{"compound": "Hf2RuSi2", "space_group": "C2/m", "method": "DFT-r2SCAN", "volume [Å³/atom]": 16.4}
{"compound": "Ag2CuAl2", "space_group": "R-3m", "system": "neutral Cu interstitial, 35-atom cell", "method": "DFT-HSE06", "remark": "doubtful: the cells may differ in a second way, such as a distortion that only some of them made, so their differences needn't come from the stated change", "density of states within about 0.4 eV of the Fermi level [states/eV per atom]": 0.228}